{"compound": "FeGeSi30(113)", "space_group": "No. 1", "system": "no spin", "method": "r²SCAN", "remark": "may be polar", "surface energy [J/m²]": 1.6}
{"compound": "CdBeS2(110)", "space_group": "No. 33", "method": "r²SCAN+rVV10", "surface energy [J/m²]": 0.6}